Calculated properties

Compound, Space group, System, Theory, Electronic DOS in a window of about ±0.4 eV centered on the Fermi energy [states/eV per atom]
trigonal Ti6Ge2Si, "P31m, No. 157", "Sb on the Si site, 1-in-6 replacement", DFT-r2SCAN, 0.632